Simulation summary

r²SCAN+rVV10 run on Ge2SeTe (Pmc21), sheet, 2 layers (remark: doubtful: the cells may differ in a second way, such as a distortion that only some of them made, so their differences needn't come from the stated change) finished: average layer-to-layer distance = 6.046 Å
GGA-PBEsol run on CsLiTeCl₆ (No. 149) finished: a = 6.593 Å, c-axis length = 7.681 Å, density = 2.758 g/cm^3, average distance from each atom to its closest neighbor = 2.640 Å, mean separation ⟨d⟩ between chlorine and its 2 closest neighbors = 2.548 Å
LDA run on Li₄CuNCl₂ (No. 71), (010) facet, film thickness 14.7 Å (remark: doubtful: the smearing may have much effect on the result) finished: valence band maximum below the vacuum level = 1.60 eV
r²SCAN+D3(BJ) run on RbCu2Br3 (Cmcm), I substituting for Br (4-fold site), 1 in 12 finished: energy of substitution = 0.32 eV
rVV10 run on tantalum disulfide (No. 166), S-site Ge (Ge_S) (site 1 of 2), 6.25% Ge substitution finished: density of electronic states g(E) within roughly 0.4 eV on either side of the Fermi level = 0.494 states/eV per atom
GGA-PBEsol run on TaNiP (Pnma), (010) surface, 3.6 Å film finished: WF = 4.63 eV
r²SCAN run on Ba₆PtAs₂ (No. 2), Pt-site Co (Co_Pt), 1/4 substitution finished: density of electronic states g(E) within roughly 0.4 eV on either side of the Fermi level = 0.647 states/eV per atom
HSE run on Sn2CdHgS4 (P2/m) finished: theoretical band gap = 0.00 eV
r²SCAN+D3(BJ) run on KMgSbCl6 (P312), (11-20) surface, 6.7 Å film finished: surface energy per unit area = 0.21 J/m²
optPBE-vdW run on Rb2KOCl (Cmcm) finished: theoretical band gap = 1.10 eV
r²SCAN run on Ta₈Mo (No. 139), (100) facet, film thickness 14.7 Å finished: WF = 3.77 eV
GGA-PBEsol run on La₃ScO₆ (No. 38), neutral Sc on the La site (Sc_La) (site 2 of 2), 30-atom supercell finished: theoretical largest energy gap near the Fermi level = 3.409 eV, theoretical ε(lowest unoccupied) − ε(highest occupied) = 3.409 eV
r²SCAN run on Zn₃CuSn₃SiP₈ (No. 5) finished: density of electronic states g(E) within roughly 0.4 eV on either side of the Fermi level = 0.229 states/eV per atom, E_mix (ref. Zn₄Sn₃SiP₈ and Cu₄Sn₃SiP₈, both C2) = 7.311 meV atom⁻¹
HISS run on LiCaAs (Pnma), (001) surface, 15.7 Å film finished: valence band maximum below the vacuum level = 2.94 eV
GGA-PBEsol run on Cd5HgSeTe5 (P3m1), neutral Cd vacancy (site 4 of 5), 36-atom cell, from the pure elements finished: formation energy = 2.25 eV
TPSS run on Ta2RuSi2 (C2/m), neutral Si vacancy, 30-atom cell, from the pure elements (remark: doubtful: it includes the strain energy of another functional's geometry) finished: formation energy = 3.55 eV
r²SCAN run on BaPtZnIn (No. 160), (11-20) facet, film thickness 4.5 Å finished: WF = 2.79 eV
GGA-PBEsol run on CaIrO3-type NaCoF₃, F-site O (O_F) (site 1 of 2), 1/18 substitution (remark: doubtful: the moment doesn't fit the electron count, so bands are partly filled on this k-mesh) finished: density of electronic states g(E) within roughly 0.4 eV on either side of the Fermi level = 0.588 states/eV per atom, degree of spin polarisation around E_F = -84.67 %, total spin moment per cell = 17.99 μB, largest single-site spin moment (m_max) = 2.642 μB
GGA-PBEsol run on vanadium monoxide (No. 129), (100) facet, film thickness 12.6 Å finished: theoretical band gap = 0.00 eV
optPBE-vdW run on FeCo2Pt (P4mm), neutral C interstitial, 32-atom cell, from the pure elements (remark: doubtful: it includes the strain energy of another functional's geometry) finished: formation energy = 1.14 eV
r²SCAN run on Pd₃Cu₄ (No. 148), Cu-site Ag (Ag_Cu) (next to 8 Cu), 1/16 substitution (remark: doubtful) finished: density of electronic states g(E) within roughly 0.4 eV on either side of the Fermi level = 0.454 states/eV per atom
vdW-DF2 run on Ba₂Mg₄Sn₃Ge (No. 21), Mg-site Cd (Cd_Mg) (site 3 of 3), 1/12 substitution finished: density of electronic states g(E) within roughly 0.4 eV on either side of the Fermi level = 0.296 states/eV per atom
GGA-PBEsol run on HfNb₂Zr₃GeSi₂ (No. 38) finished: ΔE_f = -0.59 eV per atom
AM05 run on In₃Al₃P₄Sb₂ (No. 1), neutral Sb self-interstitial (Sbᵢ), pure-element reservoirs, 48-atom supercell (remark: doubtful: it includes the strain energy of another functional's geometry) finished: formation energy = 2.36 eV
r²SCAN+rVV10 run on NiAl₂Ru₂ (No. 83) finished: density of electronic states g(E) within roughly 0.4 eV on either side of the Fermi level = 0.572 states/eV per atom
GGA-PBEsol run on ordered Hg₀.₂Zn₀.₈S (No. 82), neutral Hg vacancy (V_Hg), pure-element reservoirs, 40-atom supercell finished: formation energy = 2.92 eV
HSE run on ScRhPtIn (No. 119), (100) facet, film thickness 10.7 Å finished: WF = 3.93 eV
MACE-MPA-0+D3(BJ) (machine-learned potential) run on MgCd₂HgTe₄ (No. 82) finished: modulus of rigidity (Hill average) = 11.58 GPa, isotropic Young's modulus in the Voigt–Reuss–Hill (VRH) scheme = 31.61 GPa, stiffness matrix element C11 = 47.39 GPa, stiffness matrix element C12 = 35.24 GPa, stiffness matrix element C13 = 34.82 GPa, stiffness matrix element C33 = 46.42 GPa
HISS run on Ba₂MgS₂I₂ (No. 139), (100) facet, film thickness 9.9 Å finished: E_vac − E_CBM = 1.99 eV
HISS run on Cs₂LiPO₄ (No. 36), Li-site Pt (Pt_Li), 1/4 substitution (remark: doubtful) finished: theoretical largest energy gap near the Fermi level = 3.284 eV
HISS run on MgZr₃Ir₂NiAlGa (No. 6) (remark: doubtful: it includes the strain energy of another functional's geometry) finished: E_mix (ref. MgZr₃Ir₂NiAl₂ and MgZr₃Ir₂NiGa₂, both Amm2) = -6.480 meV atom⁻¹
HSE run on YScCu2Ga2 (P-3m1), Ti substituting for Sc, 1 in 6 finished: energy of substitution = 0.74 eV